Calculated properties

Compound; Symmetry; Case; observed; Theory; Computed largest energy gap near the Fermi level [eV]; Computed energy gap between occupied and unoccupied states [eV]
Ga3Al2As5; I-4m2; Zn substituting for Ga (site 2 of 2), 1 in 9; Al0.40Ga0.60As (alloy, F-43m): band gap 1.92 eV (film, 296 K, band-edge photoluminescence peak energy, composition by AES); HSE06; 1.655; 0.000